HSE06+D3(BJ) predicts that a neutral missing sulfur atom (V_S) (site 1 of 3) in Sb₂SSeTe [P1] (30-atom cell) has a computed maximum gap around the Fermi energy of 0.324 eV and a computed electronic gap between occupied and empty levels of 0.180 eV.